Computed values

| Compound | System | Functional | net rise of the SiCl over the first 128.97 fs [angstrom] | net rise of the SiCl over the first 166.37 fs [angstrom] |
|---|---|---|---|---|
| Si₀.₅Ge₀.₅(100)-2×1:H (one per dimer atom) after H→Cl exchange at 1.6 per nm² | recoil ejection of SiCl from the surface, one run with SiCl recoiling as a unit at an initial 8.05 eV along the outward normal, bound to the surface by 3 Si–Ge bonds, its Si starting 1.94 Å below the uppermost atom, 1.22 nm² supercell at 0 K | r2SCAN molecular dynamics | 3.52 | 4.03 |